First-principles data

compound & symmetry & case & theory & remark & result \\
\hline
La2ScHfPt2 & Ibam & - & DFT (r2SCAN) & - & field gradient Vzz (Pt) 13.4 ×10²¹ V/m²; field gradient's asymmetry (Pt) 0.11 \\
AuGeP & C2 & - & DFT (r2SCAN) & - & rms displacement along one axis at 0 K (Au) 0.031 Å; rms displacement along one axis at 0 K (Ge) 0.039 Å; rms displacement along one axis at 0 K (P) 0.045 Å \\
Ba$_{2}$BN$_{2}$F & Pnma, orthorhombic & K$_\text{Ba}$ defect, site 4c at 0.18 0.25 0.51, in the growth that favours it most & r²SCAN with HSE06 band edges & further charges may be stable & formation energy with Fermi level in mid gap 0.87 eV \\
PrCuPb & P6$_{3}$/mmc, hexagonal & - & DFT (r2SCAN) & - & permittivity at 633 nm (ε1) 0.73 \\